| Compound | Space group | Method | Remark | Result |
|---|---|---|---|---|
| Cu2 V1 | P6/mmm, hexagonal | MACE-MPA-0 (machine-learned potential) | - | C44 46.82 GPa; Poisson's ratio (Voigt–Reuss–Hill average) 0.291; longitudinal wave speed cL in a polycrystal 5.537 km/s; S-wave velocity of the polycrystalline material 3.005 km/s; ΘD (elastic) 431.5 K |
| Co1 Ni4 Pt3 | P4/mmm, tetragonal | SevenNet-l3i5 (machine-learned potential) | - | C44 117.7 GPa; Poisson's ratio (Voigt–Reuss–Hill average) 0.345 |
| Cr6 P4 Ti1 | P-6m2, hexagonal | PET-OMat-S (machine-learned potential) | - | C44 134.3 GPa; Poisson's ratio (Voigt–Reuss–Hill average) 0.293 |
| Co3 Ta1 Ti2 | P4/mmm, tetragonal | EAM (force field) | doubtful: it relaxed to a cell whose proportions differ from the given one's by over 8% | C44 103.3 GPa; Poisson's ratio (Voigt–Reuss–Hill average) 0.360; longitudinal wave speed cL in a polycrystal 4.786 km/s; S-wave velocity of the polycrystalline material 2.239 km/s; ΘD (elastic) 310.7 K |
| Cd2 Hg1 S1 Te2 | I-4m2, tetragonal | DFT-LDA | - | C44 18.59 GPa; Poisson's ratio (Voigt–Reuss–Hill average) 0.383; longitudinal wave speed cL in a polycrystal 3.336 km/s; S-wave velocity of the polycrystalline material 1.451 km/s; ΘD (elastic) 156.9 K |
| Ag1 S1 Se1 Y1 | R-3m, rhombohedral | PET-MAD-S 1.6 (machine-learned potential) | - | C44 21.20 GPa; Poisson's ratio (Voigt–Reuss–Hill average) 0.401; longitudinal wave speed cL in a polycrystal 3.983 km/s; S-wave velocity of the polycrystalline material 1.618 km/s; ΘD (elastic) 190.5 K |
| Co1 Ni2 Pd1 | R3m, rhombohedral | EAM (force field) | - | C44 44.12 GPa; Poisson's ratio (Voigt–Reuss–Hill average) 0.342; longitudinal wave speed cL in a polycrystal 4.792 km/s; S-wave velocity of the polycrystalline material 2.348 km/s; ΘD (elastic) 341.4 K |
| Ca1 Cl2 Cs2 I2 | I4/mmm, tetragonal | PET-MAD-S 1.6 (machine-learned potential) | - | C44 4.55 GPa; highest Γ-point phonon frequency of the simulation cell 246.6 cm⁻¹; Poisson's ratio (Voigt–Reuss–Hill average) 0.301; longitudinal wave speed cL in a polycrystal 2.562 km/s; S-wave velocity of the polycrystalline material 1.368 km/s; ΘD (elastic) 126.5 K |
| La1 Lu1 O2 | R-3m, rhombohedral | SevenNet-l3i5 (machine-learned potential) | - | C44 31.53 GPa; Poisson's ratio (Voigt–Reuss–Hill average) 0.315; longitudinal wave speed cL in a polycrystal 4.300 km/s; S-wave velocity of the polycrystalline material 2.236 km/s; ΘD (elastic) 300.0 K |
| Ga3 Gd1 Pd2 | P6/mmm, hexagonal | PET-OMat-S (machine-learned potential) | - | C44 49.73 GPa; Poisson's ratio (Voigt–Reuss–Hill average) 0.292; longitudinal wave speed cL in a polycrystal 4.333 km/s; S-wave velocity of the polycrystalline material 2.350 km/s; ΘD (elastic) 297.4 K |
| Cr2 La1 P2 | I4/mmm, tetragonal | PET-OMat-S (machine-learned potential) | - | C44 60.81 GPa; Poisson's ratio (Voigt–Reuss–Hill average) 0.226; longitudinal wave speed cL in a polycrystal 5.130 km/s; S-wave velocity of the polycrystalline material 3.053 km/s; ΘD (elastic) 388.4 K |
| Ge3 Y2 Zn6 | P-62m, hexagonal | PET-MAD-S 1.6 (machine-learned potential) | - | C44 37.40 GPa; Poisson's ratio (Voigt–Reuss–Hill average) 0.296; longitudinal wave speed cL in a polycrystal 4.582 km/s; S-wave velocity of the polycrystalline material 2.465 km/s; ΘD (elastic) 313.9 K |
| SrZn2F6 | P-31m | PET-MAD-S 1.6 (machine-learned potential) | - | C44 38.61 GPa; Poisson's ratio (Voigt–Reuss–Hill average) 0.338; longitudinal wave speed cL in a polycrystal 5.047 km/s; S-wave velocity of the polycrystalline material 2.499 km/s; ΘD (elastic) 345.0 K |
| Ag1 Cu1 | P4/mmm, tetragonal | EAM (force field) | - | C44 57.19 GPa; Poisson's ratio (Voigt–Reuss–Hill average) 0.386; longitudinal wave speed cL in a polycrystal 3.997 km/s; S-wave velocity of the polycrystalline material 1.723 km/s; ΘD (elastic) 235.8 K |
| Co1 In1 Sc3 | P63/mmc, hexagonal | PET-OMat-S (machine-learned potential) | - | C44 41.53 GPa; Poisson's ratio (Voigt–Reuss–Hill average) 0.270; longitudinal wave speed cL in a polycrystal 4.877 km/s; S-wave velocity of the polycrystalline material 2.737 km/s; ΘD (elastic) 327.2 K |
| ZnWN2 | P63mc | MACE-MPA-0 (machine-learned potential) | - | C44 38.78 GPa; Poisson's ratio (Voigt–Reuss–Hill average) 0.348 |
| Co1 Ni5 Pd1 | R3m, rhombohedral | EAM (force field) | - | C44 57.73 GPa; Poisson's ratio (Voigt–Reuss–Hill average) 0.324; longitudinal wave speed cL in a polycrystal 5.261 km/s; S-wave velocity of the polycrystalline material 2.685 km/s; ΘD (elastic) 395.3 K |
| Cu2 Mo1 Ti3 | P4/mmm, tetragonal | SevenNet-0 (machine-learned potential) | - | C44 10.50 GPa; Poisson's ratio (Voigt–Reuss–Hill average) 0.439; longitudinal wave speed cL in a polycrystal 4.616 km/s; S-wave velocity of the polycrystalline material 1.521 km/s; ΘD (elastic) 208.9 K |
| Hf1 Mo1 N2 | P-6m2, hexagonal | PET-MAD-S 1.6 (machine-learned potential) | - | C44 7.41 GPa; Poisson's ratio (Voigt–Reuss–Hill average) 0.441 |
| Pt1 Rh2 Ru1 | I-4m2, tetragonal | PET-OMAD-S (machine-learned potential) | - | C44 204.3 GPa; Poisson's ratio (Voigt–Reuss–Hill average) 0.254; longitudinal wave speed cL in a polycrystal 5.957 km/s; S-wave velocity of the polycrystalline material 3.422 km/s; ΘD (elastic) 471.9 K |
| Cd4HgS3Se2 | R3m | PET-MAD-S 1.6 (machine-learned potential) | - | C44 12.24 GPa; Poisson's ratio (Voigt–Reuss–Hill average) 0.377; longitudinal wave speed cL in a polycrystal 3.611 km/s; S-wave velocity of the polycrystalline material 1.607 km/s; ΘD (elastic) 180.3 K |
| BaNiO2 | P3121 | HSE | - | C44 41.72 GPa; maximum site-projected spin moment 1.660 μ_B; Poisson's ratio (Voigt–Reuss–Hill average) 0.330; longitudinal wave speed cL in a polycrystal 4.917 km/s; S-wave velocity of the polycrystalline material 2.477 km/s; ΘD (elastic) 324.3 K |
| Mo2 Ta1 Ti2 W1 | P4/mmm, tetragonal | EAM (force field) | - | C44 107.7 GPa; E_mix (ref. TaW3Mo2 and TaTi3Mo2, both P4/mmm) 98.56 meV atom⁻¹; Poisson's ratio (Voigt–Reuss–Hill average) 0.317; longitudinal wave speed cL in a polycrystal 5.559 km/s; S-wave velocity of the polycrystalline material 2.876 km/s; ΘD (elastic) 376.3 K |
| Al3 B2 Ga3 P8 | R3m, rhombohedral | PET-OMat-S (machine-learned potential) | - | C44 47.50 GPa; Poisson's ratio (Voigt–Reuss–Hill average) 0.252; Vickers hardness (empirical model) 8.040 GPa |
| Ga1 In3 Rh3 | R-3m, rhombohedral | MACE-MPA-0 (machine-learned potential) | - | C44 37.95 GPa; Poisson's ratio (Voigt–Reuss–Hill average) 0.336 |
| Au5 Ta1 | P-62m, hexagonal | PET-OMAD-S (machine-learned potential) | - | C44 44.07 GPa; Poisson's ratio (Voigt–Reuss–Hill average) 0.365; longitudinal wave speed cL in a polycrystal 3.707 km/s; S-wave velocity of the polycrystalline material 1.711 km/s; ΘD (elastic) 224.0 K |
| As1 Ca1 Cl1 Zn1 | R-3m, rhombohedral | PET-OMAD-S+D3(BJ) (machine-learned potential) | - | C44 21.91 GPa; Poisson's ratio (Voigt–Reuss–Hill average) 0.252 |
| Al2 Cu1 Ni1 Ru1 | I4mm, tetragonal | PET-OMat-S (machine-learned potential) | - | C44 96.72 GPa; Poisson's ratio (Voigt–Reuss–Hill average) 0.310; longitudinal wave speed cL in a polycrystal 5.950 km/s; S-wave velocity of the polycrystalline material 3.123 km/s; ΘD (elastic) 445.3 K |
| C1 S4 Sc8 | R-3m, rhombohedral | MACE-MPA-0 (machine-learned potential) | - | C44 45.58 GPa; Poisson's ratio (Voigt–Reuss–Hill average) 0.253 |
| Cs1 K2 O4 Os1 | I-4m2, tetragonal | MACE-MPA-0 (machine-learned potential) | - | C44 13.15 GPa; Poisson's ratio (Voigt–Reuss–Hill average) 0.365; longitudinal wave speed cL in a polycrystal 3.029 km/s; S-wave velocity of the polycrystalline material 1.396 km/s; ΘD (elastic) 170.4 K |
| In3 Sr4 Zn1 | P4/mmm, tetragonal | MACE-MPA-0 (machine-learned potential) | - | C44 26.47 GPa; Poisson's ratio (Voigt–Reuss–Hill average) 0.208; longitudinal wave speed cL in a polycrystal 3.377 km/s; S-wave velocity of the polycrystalline material 2.051 km/s; ΘD (elastic) 210.0 K |
| Ga2 Y1 Zn2 | I4/mmm, tetragonal | HSE | - | C44 47.44 GPa; Poisson's ratio (Voigt–Reuss–Hill average) 0.275 |